[transition-state theory on optB88-vdW//r2SCAN+rVV10] pristine W(110), reaction Mo(CO)6 → Mo(CO)5* + CO* at a full inhibitor layer of ethanethiol (bound by EtSH → C2H5S* + ½ H2; 6.1 per nm²), less one molecule per cell,, 1.48 nm² cell, gas at 10 Pa (remark: not checked against measurements; from a constrained structure, not a true saddle; other bonds change too; the inhibitors move aside, over an unknown barrier; the top may be a constrained point on the way into the layer; with estimated vibrations): base-10 logarithm of the reverse rate coefficient in s⁻¹ at 250 °C = 0.5
[DFT (PBEsol)] α-cristobalite SiO2(101) slab bearing 4.9 single silanols (≡Si-OH) per square nanometer of surface, band of the symmetric Si-Cl stretch of Cl bonded to Si (mixed with the motion of the slab's own bonds; skeletal bend at Si bonded to three Cl and O; one mode per cell) at the reacting site after the step O-H* + Si(nPr)Cl3 → O-SiCl3* + C3H8, 1.6 nm² cell (remark: not checked against measurements; the product may have lower forms; less sure, as it couples to atoms that were held): infrared band strength per cell for out-of-plane polarisation = 18 km/mol
[r2SCAN meta-GGA] monoclinic Ga2O3, Zr at the Ga position, on the 4i site with 6 O neighbours at a mean 2.00 Å: Bader charge of the Zr atom in charge state +1 = 2.70 e
[rev-vdW-DF2] Mo-substituted θ-CuAl2(001) (Al-terminated, one Al → Mo, site depth 4.7 Å): perpendicular height of molybdenum measured from the outermost atoms of the clean surface = -4.73 Å, off-site displacement of Mo = 0.33 Å, distance between Mo and the closest Al atom = 2.55 Å, distance between Mo and the closest Cu atom = 2.71 Å, Bader effective charge of Mo = -0.63 e, maximum host-atom displacement = 0.22 Å
[r2SCAN+rVV10] w-Al0.75Sc0.25N:La with La at 16.7% of cation sites, (0001) film at +3% biaxial strain, one quasi-random Al28Sc12La8N48 cell, single domain: electronic (clamped-ion) part of the piezoelectric coefficient e33 = -0.46 C/m², internal-relaxation part of the piezoelectric stress coefficient e33 = 3.05 C/m², frozen-ion elastic constant C33 = 313 GPa
[r2SCAN+rVV10] Gd-doped polar orthorhombic Hf0.5Zr0.5O2 (Pca2₁) with Gd on 6.25% of cation sites and charge-compensating vacancies on 1.56% of O sites, (001) film at +1% biaxial strain, one quasi-random Hf15Zr15Gd2O63 cell, uniform polarization reversal through the tetragonal structure (remark: the tetragonal structure is no minimum here, so the path may pass by others): mean anion–cation relative displacement = 0.516 Å, effective charge per anion over the polarization reversal path = -1.92 e
[ωB97X-D3(BJ)] gaseous WSCl2⁺, doublet, cation of: dichlorosulfidotungsten: mode 1 harmonic frequency (6 modes sorted low to high) = 54 cm-1, mode 2 harmonic frequency (6 modes sorted low to high) = 127 cm-1, mode 3 harmonic frequency (6 modes sorted low to high) = 163 cm-1, mode 4 harmonic frequency (6 modes sorted low to high) = 468 cm-1, mode 5 harmonic frequency (6 modes sorted low to high) = 494 cm-1, mode 6 harmonic frequency (6 modes sorted low to high) = 641 cm-1
[r2SCAN+rVV10] clean Si(001)-2×1 with rebonded SB steps, reaction SiH2Cl2(g) → SiHCl2* + H* (dissociative adsorption) at the two atoms of the upper terrace's last dimer (bare Si and bare Si), 4.73 nm² cell (remark: this method missed its lab check on barriers; the steps were kept buckled, though a level form with spins is lower in some methods): activation barrier from the adsorbed state = 0.36 eV, transition-state energy relative to the separated reactants = -0.14 eV, E_a,rev = 2.08 eV, overall kinetic barrier (largest cumulative energy climb between any state and a later one) = 0.36 eV
[r2SCAN+rVV10//rev-vdW-DF2] N-adatom-covered HfSi(210) (Si-terminated, axes b < c < a), 1.07 nm² cell (remark: not checked against measurements; the surface itself rearranges; at best metastable in rev-vdW-DF2; lies above a mixture of thinner and denser layers in rev-vdW-DF2): adsorbate formation energy averaged over the layer, 12.2 nm⁻², with the chemical potential set by N2(g) = -1.18 eV, adsorbate formation energy averaged over the layer, 13.1 nm⁻², with the chemical potential set by N2(g) = -1.21 eV
[PBEsol + Landauer transport] the hcp Ti(0001) / bcc W(110) junction, listed from the bottom up, matched at 14:15 surface cells, strained by up to 1%, close-packed rows parallel (remark: the same calculation in r2SCAN missed its lab check; an idealized interface; may not be converged; its magnetic state is unsure): areal resistance = 2.72 fΩ m², mean electron reflectance for upward incidence from the lower Ti = 64.8 %, average reflection probability R for electrons incident from the upper W side = 71.8 %, Landauer conductance per unit cross-sectional area = 0.2509 ×10¹⁵ S/m²
[r2SCAN-D4//ωB97X-D3(BJ)] electron-induced dipolar dissociation of gaseous WF4Cl into F⁻ and WF3Cl⁺ (remark: not checked against measurements): thermochemical onset at 0 K = 10.06 eV
[r2SCAN meta-GGA] a-InGaZnO (In:Ga:Zn = 1:3:6), O atom (bonded to 1 In, 1 Ga and 1 Zn; to 1 In, 1 Ga and 2 Zn without the defect; 2.54 Å from the defect) at an O vacancy (charge 0; the missing O was bonded to 1 Ga and 3 Zn; nearest metals Zn at 1.5 Å, Zn at 1.6 Å, Zn at 1.9 Å, Ga at 2.6 Å and Zn at 3.1 Å) (remark: not checked against measurements; a learned potential made the glass; includes a lasting rearrangement of the glass; with the core hole its sign may differ): ΔE_B(O 1s, initial state) with respect to the pristine-film O average = -0.19 eV, initial-state oxygen 1s core-electron binding energy minus that of the same atom without the defect = -0.30 eV
[LAK] hexagonal Na2AuSn3 (space group P63/mmc, #194), r2SCAN structure: ballistic-limit conductance per cross-sectional area, current crossing the (0001) plane = 0.0896 ×10¹⁵ S/m², ballistic-limit conductance per cross-sectional area, current crossing the (10-10) plane = 0.0939 ×10¹⁵ S/m², ballistic-limit conductance per cross-sectional area, current crossing the (11-20) plane = 0.0975 ×10¹⁵ S/m², ballistic-limit conductance per cross-sectional area, current crossing the (10-11) plane = 0.0893 ×10¹⁵ S/m²
[RPBE on rescaled rev-vdW-DF2 geometries] Mg in place of one Si atom 3.1 Å below the Si-terminated C54-TiSi2(111) surface, axes a < b < c (remark: the same calculation in rev-vdW-DF2 missed its lab check on pure metals; the clean surface is partly reconstructed): substitutional formation energy E_form (Mg supplied by solid magnesium, Si removed to solid silicon) = 1.17 eV, energy of the impurity at this site relative to the same kind of site 4.4 Å deep (negative means more stable here) = -0.19 eV
[ωB97M-V//r2SCAN+rVV10] amorphous Si3N4 with 4.3 NH2 and 4.3 NH per nm², reaction N-H* + Hf(MeCp)2Me(OMe) → N-Hf(MeCp)2(OMe)* + CH4 (Hf(MeCp)2Me(OMe) = methoxo(methyl)bis(methylcyclopentadienyl)hafnium) at a full inhibitor layer of acetylacetone (enol) (bound by Hacac + NH2* → C5H7O2* + NH3; 3.4 per nm²), less one molecule per cell,, 1.16 nm² cell (remark: not checked against measurements; its edge-sharing tetrahedra may be unusually reactive; one patch of a glass that a learned potential made; the slab has a lower form): reaction energy with the products still adsorbed, referenced to the separated reactants = -0.09 eV
[harmonic transition-state theory on rev-vdW-DF2] MoCl2* → MoCl* + Cl* on the Si-terminated (10-11) surface of hexagonal MoSi2 (remark: this method missed its lab check on barriers; a bond is so stretched that an adsorbate may be little more than its pieces; the barrier may be too low, as DFT didn't follow the whole path; the barrier may be far too high, as the path may not begin at the reactant's lowest pose; the path may not begin at the reactant's pose): log10(k_f/s⁻¹) at 200 °C = 8.0, log10(k_f/s⁻¹) at 300 °C = 8.8, log10(k_f/s⁻¹) at 400 °C = 9.3